Simulation summary

The Cl$_{O}$ defect in Ge$_{3}$O$_{4}$ (P4$_{2}$/mbc) (at (0.33, 0.83, 0.25), Wyckoff 8g, synthesis conditions most conducive to this defect) was studied in r2SCAN with HSE06 band edges, where its energy of formation for net charge +1 with the electron chemical potential at the VBM equals 0.52 eV.